Computed values

formula, symmetry, system, method, result
AgAu6Zn5, #65, -, r2SCAN, absorption of a small sphere in water (400 to 700 nm) 18 μm²/μm³; absorption of a small sphere in water (700 to 1350 nm) 0.98 μm²/μm³
Sr2OsN2, C2/m, -, HSE06, calculated least direct gap 0.39 eV; calculated band gap with spin-orbit coupling 0.23 eV; calculated least direct gap with spin-orbit coupling 0.42 eV
AlCo2InMn2Ni2, #115, -, r2SCAN, mean Bader basin volume (Mn) 11.2 Å³; mean Bader basin volume (Co) 14.2 Å³; mean Bader basin volume (Ni) 14.5 Å³; mean Bader basin volume (In) 15.3 Å³; mean Bader basin volume (Al) 6.2 Å³
F14K4Sb2Sn, #2, -, r2SCAN, shear modulus 13.1 GPa; Young's modulus 33.9 GPa; Poisson ratio 0.30; density 3.82 g/cm³; hydrostatic bulk modulus 27.3 GPa; universal anisotropy index 0.43
B6P, R-3m, -, r2SCAN, mean electron effective mass 0.37 electron masses
C6H2N2S2, P-1, -, r2SCAN+rVV10, hole mass (at 9° from [1−11]) 1.7 m_e; hole mass (at 17° from [111]) 4.2 m_e; hole mass (at 16° from [10−1]) 19 m_e
BaPdCuIn, R3m, -, r2SCAN, field gradient Vzz (In) 21.0 ×10²¹ V/m²; field gradient's asymmetry (In) 0.00; quadrupole coupling size (In) 392 MHz; highest NQR line (In) 65.4 MHz
AlScZn, #194, -, r2SCAN, states at the Fermi level per eV per atom of its element (Sc 3d) 1.07; states at the Fermi level per eV per atom of its element (Zn 3d) 0.022; states at the Fermi level per eV per atom of its element (Al 3p) 0.37
HfIrPdAl, F-43m, 193Ir Mössbauer spectrum, r2SCAN, isomer shift against Ir metal (Ir) 1.25 mm/s; quadrupole splitting (Ir) 0.00 mm/s
TlLaZnSe3, Cmcm, -, r2SCAN+rVV10 shifted to the HSE06 gap, refractive index at long wavelengths 2.61; electronic permittivity 6.84; refractive index at 589 nm 2.84; birefringence at long wavelengths 0.102; birefringence at 589 nm 0.119; onset of direct absorption at 1 per μm 2.65 eV
InLa12Rh6, #204, -, r2SCAN, unscreened plasma energy of free electrons 2.23 eV; lowest plasmon 10.42 eV; plasmonic quality −ε1/ε2 at 633 nm 0.18; sunlight absorbed by an opaque piece 41 %; daylight through a 10 nm film 27 %; mean interband ε2 from 800 to 2500 nm 41
LaMgO6RaRu, #82, -, r2SCAN, mean electron effective mass 2.50 electron masses
C9H6O, #19, -, r2SCAN+rVV10 shifted to the HSE06 gap, calculated onset above band gap 0.15 eV; onset of direct absorption at 10 per μm 3.75 eV; direct absorption at 589 nm 0.00 per μm; efficiency of an ideal solar cell 0.5 μm thick by direct absorption 1.5 %
KAu2F7, C2/c, -, r2SCAN, mean Bader charge (K) 0.93 e; mean Bader charge (Au) 1.55 e; mean Bader charge (F) -0.58 e
KNiAs, C2/m, -, r2SCAN+rVV10, absorption of a small sphere in water (400 to 700 nm) 24 μm²/μm³; absorption of a small sphere in water (700 to 1350 nm) 6.2 μm²/μm³
Ca3Rh3Zn, #63, -, r2SCAN, field gradient Vzz (Zn) 8.92 ×10²¹ V/m²; field gradient's asymmetry (Zn) 0.80; quadrupole coupling size (Zn) 26.3 MHz; highest NQR line (Zn) 7.19 MHz